formula & space group & case & functional & remark & result \\
\hline
Ta$_{5}$Mo$_{4}$Ni & P4/mmm, tetragonal & - & vdW-DF-cx & - & DOS within ~0.2 eV of E$_{F}$ 0.801 states/eV per atom \\
RhIn$_{2}$ & P$\bar{6}$2m, hexagonal & - & GGA-PBEsol & - & DOS within ~0.2 eV of E$_{F}$ 0.317 states/eV per atom; G$_{VRH}$ 35.69 GPa; Young's modulus E in the Hill approximation 97.01 GPa; c$_{11}$ 174.6 GPa; c$_{12}$ 109.6 GPa; c$_{13}$ 99.48 GPa \\
SrLa$_{3}$Zn$_{2}$ & P4/mmm, tetragonal & (101) surface plane, thickness t = 7.2 Å & GGA-PBEsol & doubtful & DOS within ~0.2 eV of E$_{F}$ 1.548 states/eV per atom \\
Ti$_{2}$NbCN$_{2}$ & I4mm, tetragonal & (110) surface plane, thickness t = 10.7 Å & GGA-PBEsol & - & DOS within ~0.2 eV of E$_{F}$ 0.375 states/eV per atom \\
Pt4Ag & R-3m & (0001) surface, 11.6 Å film & HSE & - & DOS within ~0.2 eV of E$_{F}$ 0.986 states/eV per atom \\
SrZn$_{2}$ & P6$_{3}$/mmc, hexagonal & (10$\bar{1}$0) surface plane, thickness t = 15.0 Å & r²SCAN & - & DOS within ~0.2 eV of E$_{F}$ 0.513 states/eV per atom \\
Co$_{6}$Al$_{5}$Ge & Cmmm, orthorhombic & (010) surface plane, thickness t = 18.0 Å & GGA-PBEsol & - & DOS within ~0.2 eV of E$_{F}$ 0.599 states/eV per atom; largest single-site spin moment (m$_{max}$) 0.000 Bohr magnetons; electron spin polarization in an energy window around E$_{F}$ 3.17 % \\
MgY$_{2}$Ag & - & film, in (110) orientation,, around 10 angstroms thick, outermost silver swapped out for cadmium & r²SCAN & - & DOS within ~0.2 eV of E$_{F}$ 1.027 states/eV per atom \\
InAu$_{2}$Sb & P4/mmm, tetragonal & (110) surface plane, thickness t = 8.4 Å & r²SCAN & doubtful & DOS within ~0.2 eV of E$_{F}$ 0.345 states/eV per atom \\
TaWSi4 & P4/mmm & (110) surface, 4.6 Å film & HSE & - & DOS within ~0.2 eV of E$_{F}$ 0.473 states/eV per atom \\
CrP2 & - & (100) film, about 7 Å thick & GGA-PBEsol & - & DOS within ~0.2 eV of E$_{F}$ 0.576 states/eV per atom \\
Sc$_{3}$AgIn$_{2}$ & P4/mmm, tetragonal & (110) surface plane, thickness t = 4.7 Å & r²SCAN & - & DOS within ~0.2 eV of E$_{F}$ 1.180 states/eV per atom \\